When rhodium [Fm-3m] is calculated with DFT-r2SCAN (remark: not checked against measurements), the E_FP(Rh) for a non-interacting vacancy and interstitial is 7.85 eV.